Relaxed structures from a DFT study of P on S's site in Zn4SeS3 (P-43m)

They can include metastable forms and reference structures, such as a clean host or a free molecule. Learned potentials proposed many of the starting structures, and made any amorphous part.

A periodic cell (PS17Se6Zn24, charge -1), relaxed in r2SCAN:
48
Lattice="-5.4591 -5.4591 5.4591 -5.4591 5.4591 5.4591 -5.4591 0 -10.9182" pbc="T T T"
Zn -6.851 -1.389 -9.521
Zn -6.811 1.43 -6.906
Zn -9.515 -1.407 -6.844
S -8.18 -2.747 -5.468
S -8.192 2.712 -5.459
Se -5.472 -0.025 -5.445
Zn -6.883 -1.407 -4.051
Zn -9.514 1.395 -4.062
Zn -9.564 -4.027 -4.024
Zn -12.268 -1.438 -4.025
P -10.916 -2.734 -2.734
S -5.47 -2.732 -2.715
S -8.182 0.014 -2.718
S -2.729 -0.01 -2.734
S -10.918 2.725 -2.734
Zn -6.889 -4.064 -1.4
Zn -14.952 -1.41 -1.415
Zn -9.565 -1.438 -1.441
Zn -4.065 -1.399 -1.4
Zn -12.319 1.393 -1.406
Zn -6.853 1.407 -1.414
Zn -9.523 4.069 -1.406
S -8.182 -2.722 0.016
Se -10.906 0.015 0.008
Se -5.459 0.004 0.002
S -8.183 2.732 -0.003
Zn -9.519 -4.071 1.38
Zn -12.321 -1.404 1.377
Zn -6.86 -1.404 1.407
Zn -9.53 1.416 1.401
Zn -4.027 1.395 1.392
Zn -6.851 4.062 1.391
S -10.91 -2.731 2.713
S -5.466 -2.732 2.736
S -13.638 -0.021 2.717
S -8.188 0.015 2.725
S -2.739 -0.024 2.733
S -5.446 2.729 2.704
Zn -9.516 -1.404 4.043
Zn -6.844 1.414 4.049
Zn -6.859 -4.07 4.072
S -8.194 -2.72 5.436
Se -10.915 0.003 5.447
Se -5.467 0.014 5.443
Se -5.442 5.434 5.434
S -8.189 2.732 5.451
Zn -9.521 1.407 6.864
S -8.194 0.011 8.167

A periodic cell (PS17Se6Zn24, charge +1), relaxed in r2SCAN:
48
Lattice="-5.4591 -5.4591 5.4591 -5.4591 5.4591 5.4591 -5.4591 0 -10.9182" pbc="T T T"
Zn -6.963 -1.353 -9.404
Zn -6.896 1.275 -6.944
S -8.045 -2.7 -5.521
Se -5.406 0.024 -5.499
S -8.159 2.69 -5.488
Se -11.139 -4.953 -4.941
Zn -6.737 -1.38 -4.098
Zn -9.556 1.404 -4.097
Zn -9.05 -3.915 -3.907
P -11.149 -3.24 -3.243
S -8.131 0.024 -2.816
S -10.885 2.773 -2.772
S -13.621 0.006 -2.744
S -2.719 -0.013 -2.687
Zn -14.743 -1.602 -1.615
Zn -12.236 1.406 -1.474
Zn -4.07 -1.401 -1.379
Zn -6.827 1.425 -1.422
Zn -9.487 4.067 -1.416
Zn -9.16 -1.176 -1.208
Se -10.888 -0.035 -0.068
S -8.133 -2.771 0.009
Se -5.501 -0.019 0
S -8.166 2.732 -0.018
Zn -12.259 -1.455 1.345
Zn -9.492 -4.088 1.413
Zn -9.487 1.397 1.373
Zn -4.146 1.388 1.418
Zn -6.87 4.094 1.389
Zn -6.829 -1.423 1.457
S -10.894 -2.744 2.688
S -8.182 0.011 2.717
S -10.879 2.717 2.71
S -5.5 -2.79 2.792
S -13.494 -0.074 2.75
S -2.937 -0.074 2.803
S -5.515 2.769 2.78
Zn -9.595 -1.327 3.996
Zn -6.997 -3.99 4.122
Zn -12.231 1.394 4.061
Zn -6.901 1.404 4.104
Zn -4.164 -1.474 4.158
S -8.403 -2.687 5.413
Se -10.903 0.023 5.494
Se -5.523 -0.003 5.489
S -8.184 2.772 5.501
Zn -6.936 -1.485 6.765
Zn -9.527 1.425 6.883

A periodic cell (PS17Se6Zn24, charge +1, atomic moments summing to 1.3 μB), relaxed in r2SCAN with forces of up to 0.12 eV/Å left:
48
Lattice="-5.4591 -5.4591 5.4591 -5.4591 5.4591 5.4591 -5.4591 0 -10.9182" pbc="T T T"
Zn -6.869 -1.396 -9.504
Zn -6.965 1.429 -6.88
Zn -9.529 -1.423 -6.845
S -8.136 -2.727 -5.484
Se -5.443 0.057 -5.525
Se -10.93 -5.404 -5.406
Se -10.935 -0.053 -5.414
S -8.238 2.731 -5.445
Zn -6.827 -1.376 -4.092
Zn -9.41 -4.025 -4.041
Zn -9.54 1.385 -4.04
S -8.148 0.011 -2.757
P -10.917 -2.735 -2.738
S -2.728 -0.001 -2.734
S -10.916 2.734 -2.735
Zn -6.821 -4.07 -1.41
Zn -9.398 -1.415 -1.419
Zn -4.053 -1.411 -1.416
Zn -12.293 1.387 -1.427
Zn -6.842 1.415 -1.4
Zn -9.504 4.065 -1.427
Se -10.897 -0.051 -0.054
S -8.143 -2.745 -0.002
Se -5.462 -0.013 -0.013
S -8.19 2.732 -0.017
Zn -9.499 -4.051 1.392
Zn -12.304 -1.425 1.377
Zn -6.84 -1.397 1.412
Zn -9.493 1.388 1.377
Zn -4.093 1.392 1.401
Zn -6.863 4.048 1.407
S -10.91 -2.739 2.709
S -5.466 -2.737 2.741
S -13.601 -0.015 2.714
S -8.189 -0.013 2.724
S -2.77 -0.013 2.733
S -10.906 2.725 2.687
S -5.469 2.725 2.763
Zn -9.539 -1.397 4.04
Zn -6.877 -4.052 4.061
Zn -6.881 1.386 4.073
Zn -4.089 4.083 4.083
S -8.231 -2.743 5.451
Se -10.914 -0.013 5.464
S -8.185 2.732 5.464
Zn -6.978 -1.416 6.877
Zn -9.534 1.415 6.852
S -8.228 0.016 8.208

A periodic cell (PS17Se6Zn24, charge +3), relaxed in r2SCAN with forces of up to 0.10 eV/Å left:
48
Lattice="-5.4591 -5.4591 5.4591 -5.4591 5.4591 5.4591 -5.4591 0 -10.9182" pbc="T T T"
Zn -7.219 1.228 -7.072
S -8.023 -2.616 -5.631
S -8.227 2.651 -5.575
Se -10.887 0.007 -5.488
Se -5.334 0.275 -5.427
Zn -9.166 -4.25 -4.646
Zn -9.515 1.355 -4.045
Zn -7.003 -1.476 -3.918
S -5.444 -2.665 -2.774
S -10.855 2.785 -2.795
S -8.295 -0.089 -2.677
S -2.67 -0.056 -2.67
S -5.488 2.705 -2.694
S -8.729 -4.827 -2.472
P -10.407 -3.681 -1.76
Zn -12.222 1.387 -1.571
Zn -4.049 -1.385 -1.366
Zn -6.931 1.357 -1.405
Zn -6.797 -3.826 -1.272
Zn -9.607 4.005 -1.309
Zn -9.42 -1.501 -1.125
Se -5.482 0.023 -0.054
Se -10.962 0.018 -0.005
S -8.206 2.75 -0.026
S -8.005 -2.629 0.277
Zn -11.991 -1.83 1.016
Zn -4.133 1.447 1.295
Zn -9.506 1.415 1.401
Zn -6.856 4.085 1.363
Zn -9.306 -3.972 1.627
Zn -6.725 -1.232 1.556
S -2.879 -0.117 2.532
S -5.444 -2.743 2.744
S -5.472 2.731 2.659
S -8.201 0.07 2.75
Zn -6.835 -4.044 4.025
Zn -4.107 -1.415 4.007
Zn -9.558 -1.336 4.003
Zn -6.844 1.454 4.029
Zn -4.108 4.04 3.95
S -8.23 -2.737 5.37
Se -10.963 0.024 5.397
S -8.19 2.709 5.437
Se -5.457 5.433 5.406
Zn -7.236 -1.063 6.469
Zn -9.575 1.434 6.808
Zn -6.86 4.016 6.794
S -8.221 0.029 8.168

A periodic cell (PS17Se6Zn24, atomic moments summing to 0.6 μB), relaxed in r2SCAN with forces of up to 0.11 eV/Å left:
48
Lattice="-5.4591 -5.4591 5.4591 -5.4591 5.4591 5.4591 -5.4591 0 -10.9182" pbc="T T T"
Zn -6.854 -1.381 -9.51
S -8.189 0.017 -8.182
Zn -9.506 -1.4 -6.859
Zn -6.902 1.489 -6.852
Se -10.911 -5.443 -5.453
S -8.133 -2.728 -5.508
Se -5.463 0.031 -5.493
Se -10.928 -0.037 -5.442
S -8.237 2.735 -5.423
Zn -9.491 -3.976 -4.085
Zn -6.853 -1.386 -4.074
Zn -9.534 1.372 -4.034
P -10.9 -2.729 -2.736
S -5.456 -2.723 -2.743
S -8.185 -0.021 -2.722
S -2.729 -0.014 -2.735
S -10.914 2.733 -2.735
S -5.47 2.72 -2.748
Zn -6.854 -4.061 -1.406
Zn -9.492 -1.479 -1.377
Zn -4.055 -1.407 -1.398
Zn -12.292 1.372 -1.43
Zn -6.862 1.398 -1.408
Zn -9.513 4.082 -1.425
S -8.144 -2.743 0.038
Se -10.897 -0.016 -0.01
Se -5.463 -0.006 -0.007
S -8.196 2.736 -0.02
Zn -9.512 -4.066 1.397
Zn -12.32 -1.392 1.392
Zn -6.838 -1.396 1.424
Zn -9.513 1.407 1.392
Zn -4.067 1.392 1.395
Zn -6.861 4.049 1.392
S -5.444 -2.736 2.739
S -13.642 0.02 2.707
S -8.187 0.004 2.729
S -5.462 2.723 2.733
Zn -9.541 -1.397 4.03
Zn -6.859 -4.07 4.051
Zn -6.861 1.396 4.071
S -8.232 -2.75 5.411
Se -10.916 -0.003 5.457
S -8.18 2.732 5.47
Zn -6.906 -1.491 6.842
Zn -9.514 1.396 6.861
S -8.189 -0.021 8.175
Zn -9.528 -1.392 9.517

A periodic cell (PS17Se6Zn24, charge +2, atomic moments summing to 0.6 μB), relaxed in r2SCAN:
48
Lattice="-5.4591 -5.4591 5.4591 -5.4591 5.4591 5.4591 -5.4591 0 -10.9182" pbc="T T T"
Zn -7.019 1.276 -6.92
Se -5.393 0.083 -5.585
S -8.012 -2.68 -5.548
S -8.185 2.703 -5.48
Se -10.964 -0.079 -5.373
Se -11.124 -5.003 -4.968
Zn -6.719 -1.336 -4.128
Zn -9.556 1.396 -4.073
Zn -8.967 -3.924 -3.951
P -11.12 -3.355 -3.335
S -8.109 0.036 -2.825
S -10.888 2.782 -2.787
S -13.648 0.008 -2.702
S -2.742 -0.018 -2.705
Zn -12.199 1.4 -1.471
Zn -4.078 -1.404 -1.381
Zn -6.817 1.441 -1.422
Zn -9.467 4.067 -1.444
Zn -9.079 -1.124 -1.157
Se -10.867 -0.041 -0.072
S -8.109 -2.778 0.009
Se -5.519 -0.031 -0.007
S -8.174 2.734 -0.028
Zn -12.227 -1.457 1.337
Zn -9.49 -4.07 1.394
Zn -9.484 1.401 1.377
Zn -4.207 1.383 1.417
Zn -6.886 4.076 1.392
Zn -6.828 -1.43 1.464
Zn -1.542 -1.396 1.507
S -10.879 -2.744 2.69
S -13.466 -0.075 2.735
S -8.181 0.001 2.724
S -10.878 2.742 2.682
S -5.5 -2.805 2.802
S -2.957 -0.069 2.774
S -5.537 2.75 2.805
Zn -3.88 3.868 3.875
Zn -9.591 -1.326 4.004
Zn -12.208 1.406 4.049
Zn -7.023 -4 4.08
Zn -4.153 -1.496 4.146
Zn -6.902 1.357 4.124
S -8.403 -2.721 5.436
Se -10.912 0.009 5.495
S -8.195 2.743 5.491
Zn -7.057 -1.436 6.772
Zn -9.542 1.415 6.873

A periodic cell (PS17Se6Zn24, charge +2, atomic moments summing to 0.6 μB), relaxed in r2SCAN:
48
Lattice="-5.4591 -5.4591 5.4591 -5.4591 5.4591 5.4591 -5.4591 0 -10.9182" pbc="T T T"
Zn -6.846 1.2 -6.895
S -8.062 -2.655 -5.585
S -8.184 2.649 -5.58
Se -10.865 -0.008 -5.473
Se -5.509 -0.022 -5.279
Zn -9.406 -4.101 -4.576
Zn -9.484 1.386 -4.053
Zn -6.895 -1.436 -3.94
S -10.861 2.769 -2.786
S -8.2 0.008 -2.701
S -2.73 -0.036 -2.702
S -5.486 2.724 -2.705
S -8.769 -4.85 -2.412
P -10.3 -3.347 -2.353
Zn -12.242 1.406 -1.524
Zn -4.075 -1.415 -1.386
Zn -6.899 1.402 -1.371
Zn -9.371 -1.424 -1.333
Zn -9.672 4.042 -1.269
Zn -6.857 -3.887 -1.24
Se -10.906 0.005 -0.059
Se -5.462 0.016 -0.02
S -8.222 2.756 -0.017
S -8.133 -2.643 0.222
Zn -11.995 -1.777 1.014
Zn -9.515 1.408 1.41
Zn -4.085 1.409 1.367
Zn -6.887 4.055 1.401
Zn -9.471 -4.069 1.488
Zn -6.788 -1.283 1.506
S -5.448 -2.723 2.743
S -2.74 -0.018 2.652
S -5.471 2.717 2.688
S -8.195 0.056 2.762
S -10.934 2.695 2.757
Zn -6.863 -4.054 3.999
Zn -4.043 -1.391 3.99
Zn -9.559 -1.344 4.011
Zn -4.063 4.013 3.97
Zn -6.843 1.436 4.064
S -8.231 -2.746 5.388
Se -10.977 -0.006 5.438
Se -5.495 5.394 5.369
S -8.198 2.712 5.458
Zn -7.201 -1.091 6.491
Zn -9.578 1.423 6.825
Zn -6.877 4.029 6.837
S -8.21 0.02 8.172

A periodic cell (PS35Se12Zn48, charge -1), relaxed in r2SCAN:
96
Lattice="5.4591 10.9182 5.4591 5.4591 5.4591 -10.9182 -5.4591 10.9182 -5.4591" pbc="T T T"
Zn 1.358 17.816 -14.936
S 0.007 13.658 -13.645
Zn 1.402 15.008 -12.318
Zn 4.03 17.775 -12.319
Se 0.007 10.922 -10.916
S 2.722 13.651 -10.925
Se -0.009 16.36 -10.896
Se 5.456 16.379 -10.917
S 2.742 19.114 -10.901
Zn 4.112 9.477 -9.472
Zn 1.413 12.321 -9.507
Zn -1.408 14.977 -9.514
Zn 4.054 14.97 -9.528
Zn 1.405 17.771 -9.537
Zn 6.861 17.767 -9.507
Zn 4.055 20.437 -9.522
S 0.016 8.187 -8.192
P 5.464 8.184 -8.186
S -2.715 10.912 -8.196
S 2.724 10.929 -8.195
S -0.004 13.641 -8.196
S 5.45 13.639 -8.191
S 2.729 16.369 -8.189
S 5.457 19.107 -8.19
S 2.737 21.843 -8.178
Zn 4.117 6.898 -6.889
Zn 1.433 9.518 -6.857
Zn 6.817 9.472 -6.9
Zn -1.388 12.314 -6.854
Zn 4.062 12.285 -6.853
Zn 1.388 14.969 -6.87
Zn 6.847 14.969 -6.868
Zn 4.066 17.762 -6.866
Zn 1.391 20.431 -6.872
Zn 6.859 20.424 -6.86
Zn 4.07 23.247 -6.852
Zn 9.53 17.774 -6.827
Se 0.011 10.913 -5.46
S -2.713 13.634 -5.474
S 2.722 13.643 -5.465
S 8.193 13.662 -5.455
Se -0.002 16.374 -5.465
Se 5.464 16.375 -5.453
S 2.732 19.099 -5.471
S 8.182 19.117 -5.473
Se 0.001 5.458 -5.448
S 2.72 8.176 -5.441
Se 5.477 10.932 -5.437
Zn -1.401 9.518 -4.07
Zn 4.055 9.518 -4.086
Zn 1.399 12.317 -4.052
Zn 6.863 12.326 -4.051
Zn -1.427 14.978 -4.063
Zn 4.051 14.97 -4.074
Zn 9.522 15.008 -4.053
Zn 1.402 17.767 -4.066
Zn 6.896 17.774 -4.057
Zn 4.07 20.426 -4.071
Zn 1.409 6.865 -4.047
S -0.002 2.731 -2.726
S -2.728 5.458 -2.729
S 2.72 5.452 -2.722
S -0.009 8.188 -2.737
S 5.456 8.185 -2.738
S -2.714 10.903 -2.745
S 2.722 10.911 -2.728
S -0.011 13.646 -2.731
S 5.44 13.645 -2.724
S -2.712 16.395 -2.718
S 2.732 16.374 -2.73
S 8.177 16.362 -2.707
S 0.001 19.104 -2.75
Zn 1.395 4.056 -1.367
Zn -1.398 6.864 -1.4
Zn 4.055 6.855 -1.409
Zn 1.381 9.514 -1.407
Zn 4.045 12.307 -1.403
Zn 1.384 14.973 -1.407
Zn 6.846 14.974 -1.407
Zn -1.397 17.788 -1.399
Zn 4.077 17.772 -1.406
Zn 1.396 20.428 -1.42
Se -0.01 5.475 -0.009
S 2.721 8.186 -0.011
Se 5.459 10.919 0
S 2.718 13.642 -0.002
S 8.181 13.647 0.002
Se 0.005 16.384 0.003
S 2.734 19.099 -0.013
Se 0.022 21.813 -0.017
Zn 1.402 6.837 1.404
Zn 4.045 9.512 1.386
Zn 6.864 12.318 1.412
Zn 4.053 14.972 1.395
Zn 1.408 17.782 1.408
S 2.737 10.915 2.737

A periodic cell (PS35Se12Zn48, charge +1, atomic moments summing to 1.4 μB), relaxed in r2SCAN:
96
Lattice="5.4591 10.9182 5.4591 5.4591 5.4591 -10.9182 -5.4591 10.9182 -5.4591" pbc="T T T"
S 2.731 10.923 -13.642
S -0.008 13.664 -13.65
Zn 4.053 12.301 -12.293
Zn 1.394 14.99 -12.328
Se 5.473 5.514 -10.874
Se 5.456 10.897 -10.883
S 2.72 13.657 -10.928
Se -0.013 16.412 -10.945
S 2.773 19.098 -10.888
Zn 3.998 9.467 -9.495
Zn 1.377 12.339 -9.535
Zn 6.872 12.31 -9.503
Zn -1.421 14.983 -9.529
Zn 4.059 14.974 -9.531
Zn 1.406 17.779 -9.516
Zn 4.082 20.454 -9.502
Zn 6.866 23.249 -9.503
P 5.457 8.212 -8.19
S -2.726 10.937 -8.18
S 2.695 10.933 -8.204
S 5.458 13.645 -8.198
S -0.004 13.68 -8.199
S 2.727 16.373 -8.198
S 8.203 16.385 -8.167
S 5.459 19.107 -8.188
S 2.716 21.839 -8.198
Zn 3.991 6.877 -6.86
Zn 1.374 9.525 -6.874
Zn 6.944 9.465 -6.862
Zn -1.376 12.322 -6.869
Zn 4.053 12.308 -6.886
Zn 1.409 14.988 -6.855
Zn 6.85 14.976 -6.869
Zn 4.041 17.783 -6.872
Zn 1.385 20.437 -6.869
Zn 6.828 20.453 -6.867
Zn 4.039 23.246 -6.876
Zn 9.522 17.802 -6.846
S 2.692 8.197 -5.457
Se 0.002 10.928 -5.452
Se 5.461 10.882 -5.506
S 2.732 13.637 -5.47
S -2.694 13.67 -5.467
S 8.192 13.659 -5.46
Se 0.019 16.394 -5.453
Se 5.439 16.373 -5.475
S 2.719 19.114 -5.465
S 8.151 19.117 -5.481
Se 5.435 21.855 -5.465
S -2.729 8.204 -5.449
Zn 1.38 6.83 -4.053
Zn -1.375 9.504 -4.056
Zn 4.053 9.511 -4.076
Zn 1.411 12.319 -4.051
Zn 6.864 12.302 -4.088
Zn -1.362 14.989 -4.054
Zn 4.052 14.968 -4.07
Zn 9.515 14.995 -4.059
Zn 6.823 17.78 -4.08
Zn 4.043 20.441 -4.071
Zn -3.971 12.352 -4.033
Zn 1.41 17.79 -4.044
S 5.457 13.627 -2.752
S 0.002 2.743 -2.728
S 2.733 5.465 -2.722
S 0.005 8.17 -2.711
S 5.452 8.188 -2.74
S -2.696 10.917 -2.719
S 2.736 10.909 -2.734
S 0.015 13.651 -2.72
S -2.696 16.384 -2.717
S 2.733 16.378 -2.734
S 8.161 16.388 -2.744
S 0.013 19.132 -2.705
S 5.441 19.114 -2.739
Zn 1.393 4.06 -1.394
Zn 4.071 6.866 -1.387
Zn 1.414 9.506 -1.395
Zn -1.364 12.314 -1.381
Zn 4.06 12.308 -1.397
Zn 1.412 14.989 -1.392
Zn 6.838 14.968 -1.413
Zn -1.374 17.79 -1.376
Zn 4.043 17.783 -1.406
Zn 1.413 20.467 -1.381
S 2.743 8.187 0.02
Se 0.026 10.908 0.011
Se 5.467 10.925 0.005
S 2.731 13.644 -0.002
S 8.177 13.66 -0.011
Se 0.018 16.386 0.012
Se 5.445 16.376 -0.012
Zn 4.067 9.533 1.413
Zn 1.415 12.317 1.415
Zn 6.861 12.326 1.408
Zn 4.045 14.975 1.395

A periodic cell (PS35Se12Zn48, atomic moments summing to 0.6 μB), relaxed in r2SCAN:
96
Lattice="5.4591 10.9182 5.4591 5.4591 5.4591 -10.9182 -5.4591 10.9182 -5.4591" pbc="T T T"
S 2.731 10.914 -13.642
S 0.011 13.67 -13.64
S 2.728 21.817 -13.625
Zn 4.057 12.305 -12.302
Zn 1.412 15.014 -12.315
Zn 4.059 23.232 -12.308
Se 0.004 10.924 -10.918
Se 5.444 10.893 -10.903
S 2.724 13.649 -10.925
Se -0.01 16.408 -10.923
S 2.776 19.096 -10.871
Zn 4.018 9.421 -9.544
Zn 1.412 12.318 -9.515
Zn 6.858 12.287 -9.509
Zn -1.403 14.993 -9.52
Zn 4.058 14.964 -9.528
Zn 1.411 17.772 -9.505
Zn 4.077 20.455 -9.498
Zn 6.873 23.249 -9.501
S 2.734 5.481 -8.172
P 5.455 8.186 -8.202
S 2.73 10.899 -8.209
S 5.451 13.627 -8.193
S 0.002 13.653 -8.207
S 2.731 16.359 -8.189
S 5.455 19.099 -8.191
S 2.742 21.848 -8.172
Zn 1.387 9.521 -6.874
Zn -1.381 12.307 -6.886
Zn 4.061 12.276 -6.864
Zn 1.394 14.966 -6.862
Zn 6.844 14.962 -6.87
Zn 4.051 17.768 -6.868
Zn 1.392 20.436 -6.87
Zn 6.838 20.434 -6.878
Zn 4.03 6.946 -6.825
Zn 6.88 9.424 -6.832
Zn 4.073 23.261 -6.848
S 2.725 2.743 -5.458
S -2.73 8.197 -5.459
Se -5.442 10.938 -5.455
Se 0.006 10.924 -5.459
Se 5.482 10.902 -5.46
S 2.729 13.628 -5.47
S -2.696 13.661 -5.514
S 8.196 13.662 -5.451
Se 0.011 16.376 -5.454
Se 5.45 16.367 -5.466
S 2.725 19.104 -5.47
S 8.144 19.082 -5.507
S 2.684 8.211 -5.418
Zn -1.402 9.532 -4.058
Zn 4.057 9.532 -4.059
Zn -4.031 12.4 -4.078
Zn -1.406 14.98 -4.067
Zn 4.045 14.966 -4.075
Zn 1.41 17.778 -4.052
Zn 6.851 17.762 -4.06
Zn 4.054 20.431 -4.079
Zn 1.377 6.854 -4.04
Zn 1.41 12.314 -4.047
Zn 6.876 12.319 -4.05
Zn 9.53 15.01 -4.048
S 2.724 5.465 -2.727
S -0.018 8.184 -2.721
S 5.454 8.189 -2.733
S -2.721 10.94 -2.737
S 2.732 10.917 -2.711
S -0.002 13.648 -2.733
S 5.455 13.647 -2.735
S 2.728 16.369 -2.729
S -0.003 19.106 -2.729
S 5.45 19.103 -2.74
S 2.735 21.831 -2.739
Zn 1.383 4.06 -1.411
Zn 4.067 6.851 -1.396
Zn 1.391 9.505 -1.4
Zn -1.384 12.31 -1.39
Zn 4.064 12.318 -1.388
Zn 1.387 14.978 -1.401
Zn 6.852 14.986 -1.407
Zn 4.048 17.78 -1.405
Zn 1.397 20.444 -1.403
S 2.723 8.169 0
Se 0.011 10.909 0.009
Se 5.463 10.915 0.006
S 2.72 13.648 -0.003
Se 0.013 16.389 0.013
Se 5.45 16.381 -0.002
Zn 4.05 9.506 1.386
Zn 1.407 12.315 1.409
Zn 6.866 12.321 1.407
Zn 4.045 14.975 1.389
S 2.726 10.901 2.724
S 5.447 13.646 2.72
Zn 4.056 12.3 4.047

A periodic cell (PS35Se12Zn48, charge +2, atomic moments summing to 0.6 μB), relaxed in r2SCAN:
96
Lattice="5.4591 10.9182 5.4591 5.4591 5.4591 -10.9182 -5.4591 10.9182 -5.4591" pbc="T T T"
Zn 4.052 12.264 -12.314
Zn 1.379 14.942 -12.327
Zn 4.088 23.253 -12.288
Zn 1.741 20.682 -12.076
Se -0.037 16.381 -10.98
Se 5.438 10.826 -10.884
S 2.733 13.623 -10.942
S 2.749 19.027 -10.933
Se 5.44 21.807 -10.919
Se 5.224 5.922 -10.463
Zn 3.878 9.413 -9.632
Zn 1.403 12.294 -9.563
Zn 6.816 12.303 -9.525
Zn -1.428 14.948 -9.541
Zn 4.041 14.966 -9.535
Zn 1.347 17.753 -9.523
Zn 6.867 17.767 -9.497
Zn 4.029 20.421 -9.517
Zn 6.792 23.217 -9.503
P 5.21 7.572 -8.8
S 2.713 10.851 -8.239
S -2.758 10.963 -8.186
S 0.014 13.643 -8.242
S 5.437 13.627 -8.205
S 2.701 16.365 -8.227
S 8.193 16.357 -8.157
S 5.403 19.084 -8.224
S 2.684 21.833 -8.224
S 8.138 21.839 -8.187
S 5.401 24.584 -8.203
Zn 3.878 6.703 -6.901
Zn 1.367 9.467 -6.908
Zn -1.317 12.298 -6.891
Zn 4.024 12.285 -6.929
Zn 1.397 14.961 -6.888
Zn 6.818 14.969 -6.868
Zn 4.012 17.766 -6.882
Zn 9.373 17.871 -6.863
Zn 1.376 20.431 -6.877
Zn 6.703 20.501 -6.933
Zn 3.976 23.257 -6.874
S 2.714 8.142 -5.522
Se 0.012 10.866 -5.48
Se 5.418 10.862 -5.518
S 2.703 13.592 -5.505
S -2.614 13.688 -5.523
S 8.171 13.655 -5.47
Se 5.37 16.328 -5.495
Se 0.037 16.401 -5.48
S 2.705 19.115 -5.475
S 7.941 19.123 -5.543
Se 5.381 21.883 -5.475
Zn 1.401 6.805 -4.082
Zn -1.326 9.435 -4.073
Zn 4.034 9.449 -4.09
Zn 1.403 12.27 -4.081
Zn 6.805 12.311 -4.084
Zn 3.996 14.929 -4.085
Zn -1.294 14.981 -4.078
Zn 1.417 17.78 -4.058
Zn 6.695 17.762 -4.095
Zn 4.022 20.452 -4.092
Zn 9.364 14.968 -3.967
Zn -3.553 12.413 -3.914
S 2.715 10.855 -2.764
S 5.379 13.591 -2.754
S -2.67 16.393 -2.775
S 2.732 5.435 -2.744
S 0.029 8.109 -2.723
S 5.437 8.172 -2.747
S -2.594 10.807 -2.672
S 0.025 13.613 -2.734
S 7.948 16.315 -2.727
S 2.705 16.354 -2.729
S -0.01 19.139 -2.708
S 5.37 19.105 -2.734
Zn 1.608 20.268 -1.571
Zn 1.384 4.039 -1.425
Zn 4.047 6.841 -1.41
Zn 1.412 9.463 -1.408
Zn -1.291 12.26 -1.372
Zn 4 12.261 -1.414
Zn 6.699 14.903 -1.359
Zn 1.397 14.95 -1.391
Zn 4.021 17.736 -1.398
S 2.723 8.145 0.013
Se 0.058 10.866 0.028
Se 5.428 10.9 -0.014
S 2.714 13.617 0.003
S 8.116 13.648 0
Se 5.389 16.363 0.029
S 2.693 19.093 0.036
Zn 4.033 9.519 1.386
Zn 6.781 12.319 1.388
Zn 3.999 14.959 1.421
S 5.409 13.633 2.751

A periodic cell (PS17Se6Zn24, charge +3), relaxed in HSE06 with forces of up to 0.14 eV/Å left:
48
Lattice="-5.4591 -5.4591 5.4591 -5.4591 5.4591 5.4591 -5.4591 0 -10.9182" pbc="T T T"
Zn -7.217 1.223 -7.083
S -8.011 -2.613 -5.638
S -8.226 2.639 -5.579
Se -5.319 0.297 -5.427
Zn -9.166 -4.244 -4.645
Zn -9.52 1.356 -4.05
Zn -7.005 -1.461 -3.917
S -5.44 -2.668 -2.784
S -10.849 2.783 -2.792
S -8.303 -0.074 -2.671
S -2.672 -0.061 -2.671
S -5.498 2.692 -2.693
S -8.731 -4.823 -2.46
P -10.392 -3.684 -1.733
Zn -12.216 1.387 -1.575
Zn -4.044 -1.398 -1.369
Zn -6.934 1.354 -1.392
Zn -6.788 -3.826 -1.272
Zn -9.617 4.015 -1.307
Zn -9.423 -1.483 -1.126
Se -5.476 0.009 -0.056
Se -10.951 0.037 -0.005
S -8.221 2.753 -0.034
S -8.019 -2.638 0.266
Zn -11.99 -1.825 1.012
Zn -4.139 1.45 1.289
Zn -9.495 1.411 1.405
Zn -6.865 4.077 1.358
Zn -6.733 -1.24 1.549
Zn -9.308 -3.973 1.63
S -2.888 -0.12 2.522
S -5.447 -2.747 2.738
S -5.475 2.735 2.667
S -8.197 0.061 2.76
Zn -6.84 -4.043 4.022
Zn -4.108 -1.42 4.005
Zn -9.565 -1.341 3.999
Zn -6.847 1.453 4.034
Zn -4.109 4.044 3.959
S -8.232 -2.733 5.368
Se -10.962 0.019 5.404
Se -5.424 0.011 5.42
S -8.183 2.711 5.445
Se -5.469 5.435 5.4
Zn -7.219 -1.072 6.479
Zn -9.574 1.433 6.804
Zn -6.853 4.016 6.8
S -8.225 0.03 8.167

A periodic cell (PS17Se6Zn24, charge +2, net moment 1 μB), relaxed in HSE06 with forces of up to 0.12 eV/Å left:
48
Lattice="-5.4591 -5.4591 5.4591 -5.4591 5.4591 5.4591 -5.4591 0 -10.9182" pbc="T T T"
Zn -7.041 1.271 -6.904
S -8.006 -2.673 -5.56
Se -5.385 0.099 -5.586
S -8.194 2.707 -5.472
Se -10.965 -0.078 -5.371
Se -11.135 -4.997 -4.961
Zn -6.709 -1.334 -4.136
Zn -9.552 1.385 -4.07
Zn -8.946 -3.94 -3.967
P -11.122 -3.371 -3.357
S -8.093 0.035 -2.829
S -10.883 2.786 -2.798
S -13.655 0.018 -2.695
S -2.74 -0.018 -2.71
Zn -12.193 1.404 -1.48
Zn -4.065 -1.405 -1.379
Zn -6.819 1.441 -1.413
Zn -9.467 4.063 -1.441
Zn -9.078 -1.124 -1.162
Se -10.867 -0.033 -0.071
S -8.097 -2.776 0.006
Se -5.517 -0.041 -0.013
S -8.176 2.737 -0.024
Zn -12.22 -1.464 1.335
Zn -9.48 -4.058 1.399
Zn -9.487 1.406 1.378
Zn -4.218 1.381 1.415
Zn -6.884 4.074 1.393
Zn -6.83 -1.423 1.468
Zn -1.548 -1.4 1.508
S -10.884 -2.752 2.694
S -13.455 -0.084 2.744
S -8.188 0.005 2.728
S -10.874 2.749 2.687
S -5.505 -2.804 2.797
S -2.961 -0.066 2.766
S -5.539 2.749 2.81
Zn -3.895 3.884 3.889
Zn -9.588 -1.339 4.004
Zn -7.026 -3.998 4.075
Zn -4.159 -1.494 4.141
Zn -12.195 1.403 4.055
Zn -6.905 1.356 4.129
S -8.403 -2.736 5.442
Se -10.904 -0.003 5.497
S -8.198 2.736 5.498
Zn -7.086 -1.413 6.761
Zn -9.549 1.414 6.874
